1. NaCu2W2Cl9 (space group #174): DFT-r2SCAN computed E_gap 1.8 eV
2. Rb2LiAlF6 (space group #166): DFT-HSE06 computed E_gap 9.8 eV